{"compound": "ZrAl3-type Pd3Tl", "system": "interstitial hydrogen (H(i))", "method": "r2SCAN meta-GGA", "binding energy of one added H atom [eV]": 0.29, "volume that one added H atom takes up [Å³]": 2.2, "change of the cell's net moment with one H atom added [μB]": 0.00}
{"compound": "tetragonal Gd5Pd2Bi", "space_group": "I4/mcm", "system": "interstitial hydrogen (H(i))", "method": "r2SCAN meta-GGA", "binding energy of one added H atom [eV]": 0.98, "volume that one added H atom takes up [Å³]": 0.1, "change of the cell's net moment with one H atom added [μB]": -0.43}
{"compound": "tetragonal LuCo2B2C", "space_group": "I4/mmm", "system": "interstitial hydrogen (H(i))", "method": "r2SCAN meta-GGA", "binding energy of one added H atom [eV]": -0.32, "volume that one added H atom takes up [Å³]": 0.5, "change of the cell's net moment with one H atom added [μB]": 1.01}
{"compound": "tetragonal ZrGa3", "space_group": "I4/mmm", "system": "interstitial hydrogen (H(i))", "method": "r2SCAN meta-GGA", "binding energy of one added H atom [eV]": -0.52, "volume that one added H atom takes up [Å³]": 2.6, "change of the cell's net moment with one H atom added [μB]": 0.00}
{"compound": "tetragonal LuCuGa3", "space_group": "I4mm", "system": "interstitial hydrogen (H(i))", "method": "BEEF-vdW", "binding energy of one added H atom [eV]": -0.75, "volume that one added H atom takes up [Å³]": 4.9, "change of the cell's net moment with one H atom added [μB]": 0.00}
{"compound": "tetragonal ZrMnFeSi2", "space_group": "I-4m2", "system": "interstitial hydrogen (H(i))", "method": "r2SCAN meta-GGA", "binding energy of one added H atom [eV]": -0.46, "volume that one added H atom takes up [Å³]": 2.6, "change of the cell's net moment with one H atom added [μB]": 0.70}
{"compound": "orthorhombic LaY2Pd", "space_group": "Pnma", "system": "interstitial hydrogen (H(i))", "method": "r2SCAN meta-GGA", "binding energy of one added H atom [eV]": 1.01, "volume that one added H atom takes up [Å³]": 1.9, "change of the cell's net moment with one H atom added [μB]": -0.81}
{"compound": "ScNi2", "space_group": "Fd-3m", "system": "interstitial H", "method": "r2SCAN meta-GGA", "binding energy of one added H atom [eV]": -0.04, "volume that one added H atom takes up [Å³]": 3.4, "change of the cell's net moment with one H atom added [μB]": 0.00}